Simulation summary

amorphous In2O3, O atom (of a hydroxyl; neighbours In at 2.25 Å (which has 5 O), In at 2.30 Å (6 O), In at 2.35 Å (6 O); H at 0.996 Å; 1.0 Å from the defect) at interstitial H (charge +1; as a hydroxyl; nearest metals In at 2.6 Å, In at 2.6 Å, In at 2.9 Å, In at 3.0 Å and In at 3.2 Å) | LAK on r²SCAN geometries (remark: such values missed their lab check; a learned potential made the glass) | oxygen-17 quadrupolar coupling C_Q: -5.08 MHz | quadrupolar asymmetry parameter ηQ: 0.54
gaseous Fe(CO)3(N2)⁺, quartet, cation of: tricarbonyl(dinitrogen)iron | r²SCAN-D4//ωB97X-D3(BJ) (remark: a ground state's spin is unsure) | electronic spin-state splitting E_doublet − E_quartet: -0.26 eV
amorphous SiO2 with 4.1 OH/nm², reaction O-H* + HfCl4 → O-HfCl3* + HCl at a full inhibitor layer of 1,3-dimethylimidazol-2-ylidene (bound by IMe + H* → C5H9N2*; 0.7 per nm²), in-plane cell area 1.45 nm² | r²SCAN+rVV10 (remark: not checked against measurements; one patch of a glass that a learned potential made; the slab has a lower form) | transition-state level, with the zero of energy at the separated reactants: -1.54 eV | activation energy Ea referenced to the adsorbed state: 0.84 eV | shift of the transition-state energy by the inhibitor, inhibited less uninhibited surface, each at its best site: -0.81 eV | reaction energy before product desorption, relative to the separated reactants: -1.88 eV | reaction energy including product desorption, relative to the separated reactants: -1.49 eV
gas-phase ligand exchange Al(CH3CH(CH3)O)(CH3)2 + SiH3N(CH3)2 → Al(CH3CH(CH3)O)(N(CH3)2)(CH3) + SiH3CH3 | ωB97X-D3(BJ) | molar activation entropy from infinitely separated reactants along the singlet reaction path at 1 bar and 298 K: -237.3 J/(mol K) | zero-point energy correction to the activation enthalpy from separated reactants (singlet pathway): 11.8 kJ/mol
Si(100)-(2×1), with one H on each dimer atom, band of the Si-H stretch of SiH bonded to three Si (2 modes per cell) at the reacting site before the step Si-H* + MoO2Cl2 → Si-MoO2Cl* + HCl, 1.2 nm² cell | rev-vdW-DF2 (remark: not checked against measurements) | per-cell infrared absorption intensity for light polarized normal to the surface: 34 km/mol
the aqueous cleavage of the Zr-O bond of Zr(OH)3-OSi(OH)3 (a cluster model of a silicate of Zr) by F⁻, 3 further explicit waters, etchant at 1 mol/L, a path on which the metal first binds the new group | LC-ωPBE-D3(BJ)/SMD//B3LYP-D4 (remark: this method missed its lab check; the change with temperature is unreliable; the metal has fewer neighbors than in many solids, so may react far more easily than its film; the metal may hold too few waters; ωB97M-V's barriers on metals are below measured ones; forms with a further bridge, which can be much lower, were left out) | lg(k/s⁻¹) per bond from Eyring theory at 80 °C and c(etchant) = 1 mol/L: 5.5
isolated system of one neutral chromium atom and one neutral strontium atom, zero of energy at infinitely separated atoms, lowest electronic state obtained | scalar-relativistic MP2 (remark: not checked against measurements; less sure, as one determinant describes the pair poorly) | E_int at R = 1.8 Å: 4.552 eV
reduced-density amorphous InGaZnO4 (ρ = 5.24 g cm⁻³), O atom (bonded to 2 Ga and 1 Zn; 2.98 Å from the defect) at an O vacancy (charge +2; the missing O was bonded to 1 In and 2 Ga; nearest metals Ga at 1.9 Å, Ga at 2.0 Å, In at 2.6 Å, In at 3.0 Å and Zn at 3.5 Å) | DFT (r2SCAN) (remark: not checked against measurements; a learned potential made the glass; without the cell's charged background, about 0.2 eV higher per unit of positive charge; with the core hole its sign may differ) | initial-state oxygen 1s core-electron binding energy minus its mean value in the film without defects: 0.69 eV | initial-state ΔBE(O 1s) vs. the same atom without the defect: 0.53 eV
hexagonal Al3Zr4 (P6/mmm, no. 191), single-crystalline, specularity parameter p = 0, average over crystal orientations | PBEsol + a Boltzmann size-effect model (remark: not checked against measurements; its bulk resistivity comes from a calculation that missed its lab check) | square-wire resistivity at 295 K and 5 nm linewidth: 61.6 μΩ-cm | square-wire resistivity at 295 K and 10 nm linewidth: 44.0 μΩ-cm | square-wire resistivity at 295 K and 20 nm linewidth: 35.3 μΩ-cm | square-wire resistivity at 295 K and 50 nm linewidth: 30.4 μΩ-cm
gas-phase reaction GaCp3 → GaCp2 + Cp | a collision-limit estimate on CCSD(T)//PBE0-D3(BJ) (remark: not checked against measurements; a species has a lower, rearranged form) | upper-limit estimate of log10(k∞ / s⁻¹) at T = 200 °C: -7.3 | upper-limit estimate of log10(k∞ / s⁻¹) at T = 300 °C: -2.3 | upper-limit estimate of log10(k∞ / s⁻¹) at T = 400 °C: 1.1
single Co adatom on Nb(1 ML, pseudomorphic)/Mo(110) | transition-state theory on PBEsol with r²SCAN+rVV10's prefactor (remark: not checked against measurements; functionals disagree on its spin; the added element's arrangement is assumed) | per-path rate constant for hopping in the lowest-barrier direction at 25 °C: 1700 s⁻¹ | per-path rate constant for hopping in the lowest-barrier direction at 100 °C: 110000 s⁻¹ | per-path rate constant for hopping in the lowest-barrier direction at 250 °C: 1.3e+07 s⁻¹ | per-path rate constant for hopping in the lowest-barrier direction at 400 °C: 1.9e+08 s⁻¹
amorphous In-Ga-Zn oxide (In:Ga:Zn = 10:1:1), O atom (bonded to 3 In and 1 Zn; 3.40 Å from the defect) at an O vacancy (charge +2; the missing O was bonded to 3 In; nearest metals In at 2.1 Å, In at 2.3 Å, In at 2.5 Å, In at 2.9 Å and In at 3.4 Å) | HSE06 on r²SCAN geometries (remark: such values missed their lab check; a learned potential made the glass) | oxygen-17 quadrupolar coupling C_Q: -2.97 MHz
gas-phase dissociation Si(nBu)Cl2 → Si(nBu)Cl + Cl | CCSD(T)//ωB97X-D3(BJ) (remark: not checked against measurements) | BDE at 0 K: 3.31 eV
clean Co(0001) vs. amorphous HfO2 with 6.7 OH/nm², initial uptake of tetrakis(dimethylamido)hafnium after the inhibitor (dimethylamino)trimethylsilane (100 Pa; a layer with a one-molecule gap in each cell wherever it stays), precursor partial pressure 10 Pa | transition-state theory on r²SCAN+rVV10 (no better than guessing on published processes) (remark: this method missed its lab check on sticking probabilities; first steps on ideal surfaces, not a film's selectivity; one patch of a glass that a learned potential made; this approach missed its lab check on selectivity; uptake on Co(0001) may be too high; uptake on HfO2 is rough) | log10 of the ratio of the uptake rate on Co(0001) to that on HfO2 at 150 °C: -1.0
Si-terminated C49-TiSi2(021) slab (cell edges a < c < b) with adsorbed SiI4 | r²SCAN+rVV10//rev-vdW-DF2 (remark: the same calculation in rev-vdW-DF2 missed its lab check on binding energies; some starts fell apart, so it may be short-lived) | harmonic Gibbs free energy of adsorption at 10 Pa and 200 °C: 0.72 eV | harmonic Gibbs free energy of adsorption at 10 Pa and 300 °C: 0.99 eV | harmonic Gibbs free energy of adsorption at 10 Pa and 400 °C: 1.24 eV
stack of pseudomorphic Ge on Si0.25Ge0.75(001), the stack's interface 1 | HISS (remark: the same calculation in HSE06 missed its lab check) | valence band offset (VBM of Ge less that of Si0.25Ge0.75): 0.24 eV